Calculated properties

tetragonal BaTiO3 (P4mm) / evGW0@r2SCAN / calculated largest eigenvalue gap in the neighborhood of the Fermi level 3.854 eV / calculated electronic gap between occupied and empty levels 3.854 eV; vs measured: band gap 3.3 eV (tetragonal)
K2ZnSi2O6 (C2221), S_{O} defect (site 4 of 4), substitution level 1/24 / r2SCAN (remark: doubtful: the cell isn't fully relaxed) / energy of substitution 2.74 eV
CsClF2 (C2/m), neutral Cl vacancy, 32-atom cell / r2SCAN / average outward displacement of the defect's nearest neighbors 0.229 Å / largest displacement of a host atom 0.232 Å
niobium gallium carbide MAX phase (P63/mmc) / r2SCAN / cell length a 3.139 Å / c-axis lattice parameter 13.55 Å; vs measured: a = 3.131 Å (Cr2AlC type)
Ni5GaSe8 (I-4m2) / optB88-vdW / mean density of states in a window of roughly ±0.4 eV centred on EF 0.626 states/eV per atom
zirconium(IV) sulfide (R-3m), two-dimensional crystal, 1-layer / HSE06+D3 / average nearest-neighbor distance 2.559 Å / thickness between the outermost atoms 2.877 Å / cell length a 3.666 Å
kotulskite (palladium monotelluride) (P63/mmc), (10-10) facet, 14.4-Å-thick slab / HSE06 (remark: doubtful: it includes the strain energy of another functional's geometry) / surface energy σ 0.40 J m-2
Rh8Al7Sb (Fd-3m), widely separated impurity pair / PET-OMat-S (machine-learned potential) / defect–defect interaction energy (negative if attractive) -0.173 eV
silver indium diselenide (R-3m), Si_{Ag} defect, substitution level 1/7 / PBEsol / mean density of states in a window of roughly ±0.4 eV centred on EF 0.200 states/eV per atom
B20 MnSi (P213) / r2SCAN / mean density of states in a window of roughly ±0.4 eV centred on EF 0.386 states/eV per atom / spin polarization ratio near the Fermi energy -27.84 % / largest on-site spin moment 2.253 μB; vs measured: ordered moment 0.4 μB (B20, for Mn, approximate, low-temperature helical phase)
Ti3Se4 (C2/m), (010) facet, 8.7-Å-thick slab / optPBE-vdW / mean density of states in a window of roughly ±0.2 eV centred on EF 0.912 states/eV per atom
ZrSn2Se6 (P-3m1) / rev-vdW-DF2 / calculated largest eigenvalue gap in the neighborhood of the Fermi level 0.352 eV / calculated electronic gap between occupied and empty levels 0.352 eV
SrMoN3 (P1), Ta substituting for Mo (site 1 of 2), 1 in 6 / PBEsol / total magnetization of the cell 1 μB / largest on-site spin moment 0.180 μB
Ga4NP2As (Cm) / HSE12 / calculated electronic band gap 0.71 eV
MgScHf (P4/nmm), (100) facet, 9.5-Å-thick slab / BEEF-vdW / work function φ 3.53 eV
V6Ga2C (I4/mmm), (101) facet, 13.2-Å-thick slab / HSE06 / work function φ 4.28 eV